W2Mo5N7 (P-6m2), (0001) plane strained biaxially by +2%
functional: PBEsol
volume: 10.3 Å³ per atom

AgCuPdSn (R3m), at 12 gigapascals
functional: PET-OMAD-S (machine-learned potential)
volume: 14.7 Å³ per atom